compound & symmetry & system & functional & remark & computed band gap [eV] & experiment \\
\hline
ordered PdPtTe$_{0.5}$Se$_{1.5}$S$_{2}$ & - & two-dimensional crystal & PBEsol & - & 1.2 & - \\
Ga3PAsSb & Imm2 & (100) surface, 4.1 Å film & PBE & - & 0.8 & - \\
Cr1 N3 Ti2 & C2/m & - & PBEsol & - & 0.0 & - \\
ordered Ga$_{0.2}$Al$_{0.8}$As & Cm & (010) surface, 8.0 Å slab & HSE06@PBE & - & 1.9 & - \\
C1 N1 Sc1 Ti1 & R3m & (11-20) surface, 6.2 Å slab & PBE & doubtful: the gap is so narrow that the bands may be crossed or inverted & 0.1 & - \\
ordered Al$_{0.25}$In$_{0.75}$N & P-43m & - & GW (G0W0@PBE) & - & 1.1 & - \\
B2 In1 Mn2 & Cmmm & (100) surface, 7.2 Å slab & rev-vdW-DF2 & doubtful & 0.0 & - \\
BNbO4 & I41/amd & (110) surface, 4.4 Å film & PBEsol & - & 2.4 & - \\
C1 N5 Zr6 & C2/m & (100) surface, 4.8 Å slab & LDA & - & 0.0 & - \\
rock-salt ZnO & Fm-3m & - & HSEsol & - & 2.6 & ZnO (wurtzite, P63mc): band gap = 3.4 eV (300 K) \\
La2 P2 Te1 Zn1 & P-6m2 & (11-20) surface, 4.6 Å slab & PBE & - & 1.2 & - \\
beta-silicon nitride & P6$_{3}$/m & (0001) surface, 7.3 Å slab & PBE & - & 1.9 & bulk Si3N4 (amorphous): band gap = 5.0 eV (approximate value) \\
TiPtSi2 & P21/m & (010) surface, 7.4 Å film & PBEsol & - & 0.0 & - \\
Si & C2/m & (001) surface, 14.1 Å film, hydrogen-capped & HSE06@PBE & - & 1.4 & bulk Si (diamond-type): band gap = 1.1 eV (indirect) \\
tetragonal thallium monoselenide & I4/mcm & - & PBEsol & - & 0.0 & band gap = 0.74 eV (298 K) \\
Hg1 Pb1 Te2 & P3m1 & two-dimensional crystal, 1L & LDA & - & 0.5 & - \\